First-principles data

Within one-shot HSE06 on r²SCAN+rVV10 orbitals and geometries, an m-Hf₀.₅Zr₀.₅O₂ (001) slab in vacuum (P21/c, 6 cation layers) (Hf and Zr ordered on alternate planes, bare slab biaxially strained by +1.5%) (remark: not checked against measurements; the k-mesh can miss a band edge) is found to have an electron affinity χ referenced to the bulk CBM on the side with the higher vacuum level of 2.88 eV and a depth of the bulk conduction band minimum below vacuum on the lower-vacuum-level side of 2.80 eV.